Computed values

Compound, Space group, System, Theory, Remark, Result
non-crystalline InGaZnO4, -, "O atom (bonded to 2 Ga and 1 Zn; 3.84 Å from the defect) at an O vacancy (charge 0; the missing O was bonded to 1 Ga and 2 Zn; nearest metals Zn at 1.6 Å, Ga at 1.7 Å, Zn at 1.8 Å, Zn at 2.7 Å and Zn at 3.3 Å)", HSE06 on r2SCAN geometries, such values missed their lab check; a learned potential made the glass, quadrupole coupling C_Q of ¹⁷O 5.25 MHz
CoSi2, Fm-3m, Sn_i, RPBE on r2SCAN geometries, not checked against measurements; it pushes an atom of Si off its site, solution energy (against bulk Sn) 3.01 eV
"H-covered Si(001)-2×1, with one Sb atom just under the site", -, "reaction H* + H* → H2(g) (recombinative desorption) at the two atoms of one dimer (Si-H and Si-H), 2.36 nm² cell", HSE06-D3(BJ)//r2SCAN+rVV10, not checked against measurements, "reaction energy (to the separated products) 1.11 eV; reaction energy (to the adsorbed products, before desorption) 1.06 eV; desorption energy of the gaseous product 0.05 eV"
α-quartz GeO2, -, "H_i-V_O associate, charge state 0, total spin 1/2, approximate point group C1", DFT-HSE06, this charge is never the stable one, net spin on all the Ge atoms 0.61 electrons; net spin on all the H atoms 0.00 electrons; net spin on all the O atoms 0.39 electrons